DFT results

## antipovite (Cu₅O₁₀P₂)
DFT (r2SCAN) results
density ρ: 4.63 g/cm^3
E_hull (compound itself excluded from the hull): 6 meV per atom
crystal binding energy relative to isolated atoms: 4.66 eV per atom

## Ni₃₆Zn₃CuO₄₀ (P1̄)
hybrid DFT (HSE06) results
density ρ: 6.83 g/cm^3
E_hull (compound itself excluded from the hull): 18 meV per atom

## ZnGaPS (P3m1)
DFT (r2SCAN) results
density ρ: 4.12 g/cm^3
E_hull (compound itself excluded from the hull): 21 meV per atom
crystal binding energy relative to isolated atoms: 3.40 eV per atom

## VHf₂₃N₁₂ (Pmm2), non-spin-polarized
DFT (r2SCAN) results
density ρ: 13.15 g/cm^3
crystal binding energy relative to isolated atoms: 7.11 eV per atom
DOS(EF): 0.431 per eV per atom

## Y5SnSe4 (I4/m)
r2SCAN+rVV10 results
density ρ: 5.85 g/cm^3
E_hull (compound itself excluded from the hull): 2 meV per atom
crystal binding energy relative to isolated atoms: 5.44 eV per atom
DOS(EF): 0.39 per eV per atom

## SmK₃Sb₂O₆ (P3̄m1)
DFT (r2SCAN) results
density ρ: 4.36 g/cm^3
E_hull (compound itself excluded from the hull): -46 meV per atom

## Hf₄Y₁₆N₂₁ (P1), non-spin-polarized
DFT (r2SCAN) results
density ρ: 6.99 g/cm^3
crystal binding energy relative to isolated atoms: 6.55 eV per atom
DOS(EF): 0.078 per eV per atom

## AlLaBaO₄ (P2₁2₁2₁)
DFT (r2SCAN) results
density ρ: 5.83 g/cm^3
E_hull (compound itself excluded from the hull): -12 meV per atom
crystal binding energy relative to isolated atoms: 6.40 eV per atom